With TASK, we obtain for In_Si–H complex near the SiO2/Si(001) interface (model 3) (3.4 Å on the silicon side of interface no. 1) (remark: one site in one model; one charge is only metastable; the passivant doesn't stay bonded at the defect; its rebonding leaves an atom further out short of a bond; its depth differs with its charge; the same calculation in HSE06 missed its lab check) a thermodynamic charge-state transition energy (0/-1) from the top of the silicon valence band of 1.60 eV and a thermodynamic charge-state transition energy (0/-2) from the top of the silicon valence band of 1.27 eV.